Computed values

Pt₃CoCa₂ (space group C2/m) by optB88-vdW (remark: doubtful: it includes the strain energy of another functional's geometry) -> formation energy -0.81 eV/atom
AgGeSiAsP2 (space group P1) by HSE06 -> formation energy -0.05 eV/atom
BiIr₂Ti₂Sb (space group P-4m2) by PBEsol -> formation energy -0.62 eV/atom
BiRh₄Nb₄Sb₃ (space group P-43m) by r2SCAN -> formation energy -0.37 eV/atom
HfMo3N4 (space group I4/mmm) by r2SCAN+D3(BJ) -> formation energy -0.63 eV/atom
Ti₂Ta₄C₃ (space group P3m1) by r2SCAN -> formation energy -0.73 eV/atom
SnLi₂O₃ (space group Cmc2₁) by WC (remark: doubtful: it includes the strain energy of another functional's geometry) -> formation energy -1.79 eV/atom
Al₂TiSi (space group I4/mmm) by HSE06 -> formation energy -0.43 eV/atom
IrLaH₆ (space group R-3m) by PBEsol -> formation energy -0.57 eV/atom
Ga₂CoFeMn₈ (space group P-1) by r2SCAN (remark: doubtful: it includes the strain energy of another functional's geometry) -> formation energy 0.28 eV/atom
TlLiMg₂Se₄ (space group Cm) by MACE-MPA-0 (machine-learned potential) -> formation energy -0.94 eV/atom
GaB₄P₅ (space group R3m) by HSE06 -> formation energy -0.31 eV/atom
BaRhPO6 (space group P312) by PBEsol -> formation energy -1.83 eV/atom
VTi₃C₂Si₂ (space group Pm) by HSE06 -> formation energy -0.77 eV/atom
Sc₂Ge (space group P-3m1) by MACE-MPA-0 (machine-learned potential) (remark: doubtful: it includes the strain energy of another functional's geometry) -> formation energy -0.26 eV/atom
InPt₂Zn (space group Cmcm) by r2SCAN+D3(BJ)+SOC -> formation energy -0.50 eV/atom
YHfAu2Ge2 (space group P-3m1) by PBEsol -> formation energy -0.64 eV/atom
MoTiGe₂ (space group Imm2) by r2SCAN+D3(BJ)-ATM -> formation energy -0.16 eV/atom
CdHgZn2TeSe3 (space group Cm) by HSE06 -> formation energy -0.64 eV/atom
MoRe₂S₄Se₂ (space group P-6m2) by MS0 (remark: doubtful: it includes the strain energy of another functional's geometry) -> formation energy -0.28 eV/atom
AgAuRb₂Se₂ (space group C2/m) by optB88-vdW -> formation energy -0.73 eV/atom
CaZn3SSe3 (space group P3m1) by HSE06 (remark: doubtful: it includes the strain energy of another functional's geometry) -> formation energy -1.07 eV/atom
InY₂Ge (space group Amm2) by r2SCAN -> formation energy -0.81 eV/atom
GaCsNH (space group P3m1) by PBEsol -> formation energy -0.12 eV/atom
InMn₂CuTe₄ (space group I-42m) by HSE06 -> formation energy -0.58 eV/atom
CrV₂Ti₃N₆ (space group C2/m) by HSE06 -> formation energy -1.46 eV/atom
LiHTe (space group Ama2) by RPA@r2SCAN -> formation energy -0.50 eV/atom
CuYOS (space group R-3m) by r2SCAN -> formation energy -2.28 eV/atom
ZrHfGe₂Sb₂ (space group Imma) by r2SCAN+SOC -> formation energy -0.59 eV/atom
CaSn4S5 (space group Immm) by r2SCAN+rVV10 -> formation energy -0.88 eV/atom
Al₄Ga₂La (space group Cmmm) by HSE06 -> formation energy -0.32 eV/atom
WIr₃O₈ (space group Immm) by r2SCAN -> formation energy -1.26 eV/atom